crystal, case, theory, remark, activation energy for diffusion along [-101] (including any defect formation energy) [eV], activation energy for diffusion along [1-21] (including any defect formation energy) [eV], activation energy in the easiest direction minus the bulk value [eV], "activation energy in the easiest direction minus the bulk value, plus the segregation energy [eV]"
chromium interfacial diffusion at the coincidence-lattice interface of Cu(111) against Si3N4(0001) in its β phase, "coincidence-site match of 9:1 surface cells, θ = 0°, Si3N4 strain -0.3%, -0.3%", r2SCAN, this method missed its lab check; an idealized interface, 1.70, 1.70, -0.19, -0.79